Calculated properties

GGA-PBEsol run on orthorhombic Al₆PAs₅ (space group C222, orthorhombic) finished: conduction-band effective mass = 0.30 m_0
BLYP run on InGa3P4 (space group Amm2), on the lattice of InGa3As4 finished: theoretical direct band gap = 0.294 eV
HSE run on MoNi2P2 (space group P-3m1) (remark: without LO-TO splitting) finished: highest Γ-point phonon frequency = 431 cm-1
PET-OMat-S (machine-learned potential) run on monoclinic CoNiTe₄ (space group P2₁/c, monoclinic) finished: enthalpy of mixing ΔH_mix from the Pa3̄ end members NiTe₂ and CoTe₂ = 2.098 meV/atom
DFT-LDA run on GeSi3 (space group C2/m) finished: highest Γ-point phonon frequency of the simulation cell = 510.1 cm-1
GGA-PBEsol run on BeZnGe2As4 (space group I-4), +1% uniaxial strain along [110], other dimensions held finished: energy relative to the unstrained structure = 0.902 meV/atom, tension-positive uniaxial stress = 1.367 GPa
rVV10 run on hexagonal WMo₃S₈ (space group P6̄m2, hexagonal) finished: wavenumber of the lowest-lying optical phonon at the Brillouin zone centre (negative if imaginary) = 18.48 cm-1
optPBE-vdW run on tetragonal AgIn₂PSe₂ (space group I4̄m2, tetragonal), under biaxial strain of +1% in the (001) plane, other dimensions fixed finished: energy relative to the unstrained structure = 1.672 meV/atom, direction-averaged in-plane stress σ_ip (positive for tension) = 0.959 GPa
GGA-PBEsol run on Zr2TaRu6In3 (space group Cmmm) finished: density of states within about 0.4 eV of the Fermi energy = 0.544 states/eV per atom
GGA-PBEsol run on rhombohedral InAl₄SbAs₄ (space group R3m, rhombohedral) finished: wavenumber of the lowest-lying optical phonon at the Brillouin zone centre (negative if imaginary) = 36.63 cm-1
HSE run on hexagonal Y₃CuZrS₇ (space group P6₃mc, hexagonal) finished: atomic volume = 21.4 A^3/atom
r²SCAN run on monoclinic InGaAlSb₃ (space group Cm, monoclinic) finished: conduction-band effective mass = 0.04 m_0